Computed values

[PBEsol] Zr4Al3C6 (space group No. 194), external pressure of 5 GPa: density of states within about 0.4 eV of the Fermi level = 0.096 states/eV per atom
[r2SCAN] alpha-CuAlCl4, [001]–[110] shear strain: +4.5%: mean electron mass = 0.41 electron masses
[PBEsol] TiTa2NbCo8 (space group No. 160), under uniaxial strain of +1.6% in the [0001] direction: volume = 12.2 Å³ per atom
[PBEsol] ordered Sn0.625Ge0.375 (space group No. 8), ordered Cm structure with 62% unlike-atom pairs: volume = 30.1 Å³ per atom
[PBE+D3(BJ)] PdPbBi (space group No. 107), (001) in-plane biaxial strain of +0.5%: strain normal to the (001) plane = -0.490 %
[PW91] TaNbO5 (space group No. 107): volume = 19.1 Å³ per atom
[PBEsol+D3(BJ)] InGaAlP3 (space group No. 44) (remark: doubtful): mean electron mass = 0.36 electron masses
[PBE+D3] InS (space group C2/m) (remark: doubtful: it relaxed to a cell whose proportions differ from the given one's by over 8%): shear modulus (Hill average) = 19.39 GPa, Young's modulus (Hill average) = 48.48 GPa, Poisson's ratio (Hill average) = 0.250